Simulation summary

We ran r²SCAN+D3(BJ) on a sheet of Ga2TeSe (P63mc) (3 layers) and found that its mean nearest-neighbour (NN) spacing is 2.497 Å, its thickness excluding van der Waals radii is 21.43 Å and its mean interlayer distance is 8.292 Å.
We ran GGA-PBEsol on the (110) surface of NiZnSb (F-43m) (6.2 Å film) and found that its mean nearest-neighbour (NN) spacing is 2.490 Å, its vertical distance between the film's topmost and bottommost nuclei is 4.371 Å and its separation of the closest pair of atoms is 2.433 Å.
When the (100) facet of monoclinic Fe1 Ni1 Si2 (#4) (d_slab = 4.5 Å) is calculated with GGA-PBE (remark: doubtful), the mean nearest-neighbour (NN) spacing is 2.291 Å, the vertical distance between the film's topmost and bottommost nuclei is 2.752 Å and the separation of the closest pair of atoms is 2.265 Å.
We ran PBE+D3(BJ) on a two-dimensional (2D) nanosheet of orthorhombic Se4 Ta1 W1 (#59) (2-layer-thick film) and found that its mean nearest-neighbour (NN) spacing is 2.553 Å, its thickness excluding van der Waals radii is 9.752 Å and its mean interlayer distance is 6.324 Å.
When the (100) surface of IrO2 (P42/mnm) (6.8 Å film) is calculated with GGA-PBE, the mean nearest-neighbour (NN) spacing is 1.970 Å, the vertical distance between the film's topmost and bottommost nuclei is 6.591 Å and the separation of the closest pair of atoms is 1.966 Å.
We ran GGA-PBE on the (001) facet of monoclinic ordered PdGe0.5Si0.5 (#11) (d_slab = 18.9 Å) and found that its mean nearest-neighbour (NN) spacing is 2.469 Å, its vertical distance between the film's topmost and bottommost nuclei is 17.92 Å and its separation of the closest pair of atoms is 2.414 Å.
We ran GGA-PBE on the (110) facet of orthorhombic C1 Ge1 Si2 (#26) (d_slab = 12.0 Å) and found that its mean nearest-neighbour (NN) spacing is 2.001 Å, its vertical distance between the film's topmost and bottommost nuclei is 10.54 Å and its separation of the closest pair of atoms is 1.797 Å.
We ran GGA-PBEsol on the (101) facet of tetragonal As2 Ca1 Co2 (#139) (d_slab = 11.0 Å) and found that its mean nearest-neighbour (NN) spacing is 2.382 Å, its vertical distance between the film's topmost and bottommost nuclei is 10.17 Å and its separation of the closest pair of atoms is 2.191 Å.